Calculated properties

Q: What does DD-PBE0 on HSE06 geometries give for the tantalum–calcium complex (Ta_Zr–Ca_Zr) in monoclinic zirconia (charge 0, spin 1/2, about C1 symmetry, nucleus: O with 3 Zr at 2.04 to 2.18 Å, 2.8 Å from the atom with the most spin) (remark: this charge is never the stable one)?
A: The a_iso(¹⁷O) is -6.66 MHz, the axial component of the ¹⁷O hyperfine tensor, (A∥ − A_iso)/2 is -7.93 MHz, the e²qQ/h for ¹⁷O is -1.08 MHz and the local spin population from Voronoi analysis is 0.045 electrons.

Q: What does r2SCAN on HSE06 geometries give for the silicon–silicon complex (Si_Hf–Si_Hf) in monoclinic hafnium oxide (P21/c, No. 14) (charge +1, spin 1/2, about C1 symmetry, nucleus: O with 3 Hf at 2.06 to 2.18 Å, 2.56 Å from the atom with the most spin) (remark: in a test radical the isotropic part was over 25% off the all-electron value)?
A: The a_iso(¹⁷O) is -6.03 MHz and the axial component of the ¹⁷O hyperfine tensor, (A∥ − A_iso)/2 is -2.88 MHz.

Q: What does r2SCAN on HSE06 geometries give for N on O's site next to N on O's site in θ-Al2O3 (C2/m) (charge -1, spin 1/2, on the O site with 3 Al at a mean 1.79 Å and the O site with 3 Al at a mean 1.79 Å, about C2h symmetry, nucleus: O with 3 Al at 1.74 to 1.87 Å, 2.94 Å from the atom with the most spin, mean of 4 alike) (remark: this charge is never the stable one; in a test radical the isotropic part was over 25% off the all-electron value)?
A: The a_iso(¹⁷O) is 0.91 MHz and the axial component of the ¹⁷O hyperfine tensor, (A∥ − A_iso)/2 is -0.12 MHz.

Q: What does HSE06 give for W on Hf's site in HfZrO4 (Pc) (polar orthorhombic phase, Hf and Zr in alternate (001) planes, charge -1, spin 3/2, about C1 symmetry, nucleus: O with 2 Zr at 2.01 to 2.14 Å and 1 W at 2.06 Å, 2.06 Å from the atom with the most spin)?
A: The a_iso(¹⁷O) is -1.54 MHz, the axial component of the ¹⁷O hyperfine tensor, (A∥ − A_iso)/2 is 2.03 MHz, the local spin population from Voronoi analysis is 0.108 electrons and the integrated p spin density inside the atomic PAW sphere is 0.017 electrons.

Task: estimate the HSE06 result for N on O's site next to interstitial Na in alpha-quartz SiO2 (P3221) (charge -1, spin 1/2, about C1 symmetry, nucleus: O with 2 Si at 1.59 to 1.76 Å and 1 Na at 2.27 Å, 1.76 Å from the atom with the most spin) (remark: this charge is never the stable one).
Answer: a_iso(¹⁷O) -169 MHz, axial component of the ¹⁷O hyperfine tensor, (A∥ − A_iso)/2 -16.1 MHz, e²qQ/h for ¹⁷O -4.80 MHz, quadrupole asymmetry parameter 0.35, local spin population from Voronoi analysis 0.120 electrons and atomic s spin population ρs (PAW sphere) 0.018 electrons